| Compound | System | Functional | Remark | Isotropic hyperfine coupling constant of ¹⁷⁷Hf [MHz] | b(¹⁷⁷Hf) in A∥ = a + 2b [MHz] |
|---|---|---|---|---|---|
| baddeleyite-type HfO2 | substitutional In on the Hf site adjacent to an O vacancy (InHf–VO), charge -2, spin 1/2, on the O site with 3 Hf at a mean 2.08 Å, about C1 symmetry, nucleus: Hf with 7 O at 2.04 to 2.26 Å, 3.57 Å from the atom with the most spin | r2SCAN on HSE06 geometries | hardly checked against measurements for such a metal; the orbital term is left out, and may be large; the isotropic part lacks core polarization | 8.46 | -0.33 |